Simulation summary

With r2SCAN meta-GGA, we obtain for Tm₂SrO₄ (Pnma, No. 62) an average electron effective mass of 0.72 m_e.

With r²SCAN+rVV10, we obtain for MgRb₂GeBr₆ (Fm-3m, No. 225) an average electron effective mass of 0.34 m_e.

With r2SCAN meta-GGA, we obtain for GdY3V4O16 (C222) an average electron effective mass of 1.20 m_e.

With r²SCAN+rVV10, we obtain for Cd₂K₂CsCl₇ (I4/mmm, No. 139) an average electron effective mass of 0.50 m_e.